Compound	Symmetry	Theory	Remark	ΔE_mix vs. P2/m PbSnSSe and P2/m ZnSnSSe [meV/atom]
ZnPbSn2S2Se2	#10	r2SCAN-L	doubtful: the cell and its end members may not have kept one structure	50.64